Calculated properties

With r2SCAN, we obtain for Ti4Ta2C4As3 (P-6m2) an atomic volume of 14.2 Å³/atom.

Calculations on the iron gallium boride Fe2GaB2 (Cmmm) (double counting: fixed, kelvin: 600) with r2SCAN+DMFT at 600 K with a fixed double counting, paramagnetic yield a computed paramagnetic-phase band gap from dynamical mean-field theory of 0.0 eV.

With the study of adsorption in BEEF-vdW (on RPBE's structures), we obtain for the (001) surface of Pd3Au7 (C2/m) (slab: large) a Bayesian error estimate σ for the adsorption energy of oxygen (BEEF-vdW) of 0.25 eV, a standard deviation σ_BEEF of the binding energy of adsorbed OOH of 0.34 eV and a Bayesian error estimate (BEEF-vdW) for the difference in oxygen and OOH adsorption energies of 0.23 eV.

Calculations on the magnesium zinc beryllium sulfide MgZn2Be3S6 (Pna21) with r2SCAN yield a ρ of 3.00 g cm⁻³, an energy relative to competing phases of 30 meV atom⁻¹ and a cohesion energy of 4.00 eV/atom.

With r2SCAN+rVV10, we obtain for Co24TaSe50 (P-3m1) an atomic volume of 18.1 Å³/atom.

With r2SCAN+rVV10, we obtain for antifluorite Be2C a bulk modulus of 208 GPa.

Calculations on SrNiSi4O10 (P4/ncc) with HSE06 yield an atomic volume of 13.6 Å³/atom.

With r2SCAN+rVV10, we obtain for Ga2Te2S (Cc) a bulk modulus of 30 GPa.

With the Bethe-Salpeter equation (on r2SCAN's bands), we obtain for cubic Na2WO4 an Eb^BSE (lowest singlet exciton) of 2.964 eV, an energy of the first bright exciton relative to the lowest singlet exciton of 285 meV, an energy of the first non-dark singlet exciton relative to the lowest singlet of 285 meV, a total oscillator strength of the lowest bright exciton of 1.30 per nm³, an oscillator strength of the first bright exciton along its strongest polarization direction of 1.3 per nm³ and an energy of the lowest singlet exciton relative to the lowest triplet of 522.1 meV.

Calculations on a neutral missing Ba atom in barium platinum antimonide BaPtSb (P63/mmc) (Ba-rich) with r2SCAN yield an E_form of 4.33 eV.

Calculations on the thallium yttrium uranium chloride Tl4Y7UCl28 (P1) with HSE06 yield a computed minimum vertical gap between the valence and conduction bands of 2.54 eV and a computed fundamental gap including spin–orbit effects of 2.30 eV.

Calculations on the radium cerium oxide Ra2CeO4 (I4/mmm) with r2SCAN yield a ρ of 7.81 g cm⁻³, an energy relative to competing phases of -7 meV atom⁻¹ and a cohesion energy of 5.75 eV/atom.